DFT-HSE06 run on Ga4 In1 Ir1 Y1 (space group P4/mmm, no. 123) finished: calculated band gap = 0.00 eV
DFT-HSE06 run on Al1 Ga1 In3 P5 (space group Cm, no. 8), at p = 2 GPa finished: calculated band gap = 2.12 eV
RS-DDH+SOC run on Li2 Na2 O4 Ti1 (space group C2/m, no. 12) finished: calculated band gap = 5.29 eV
optB86b-vdW run on Se4 Sn2 Te2 Ti1 (space group C2/m, no. 12), at p = 1.5 GPa finished: calculated band gap = 0.00 eV